1. Ti5Si3 [P6_3/mcm], interstitial B (B_i) diffusion, highest TS for [001] diffusion, B coordination: 3 Ti + 1 Si: r2SCAN shortest boron-titanium distance 2.05 Å, shortest boron-silicon distance 2.21 Å, distance between the B atom and the closest Ti site of the perfect lattice 1.67 Å, B jump distance 2.56 Å